Calculated properties

DFT-LDA run on SnGeS2 (space group P21/m), two-dimensional (2D) nanosheet, 1 ML finished: electron effective mass m* = 0.24 m0
GGA-PBEsol run on SrHfSi3O9 (space group P-6c2) finished: electron effective mass m* = 0.49 m0
LAK run on CsRbPtI6 (space group F-43m) finished: electron effective mass m* = 0.35 m0
GLLB-SC run on 3R-WS2 (space group R3m), sheet, 1 layer finished: electron effective mass m* = 0.31 m0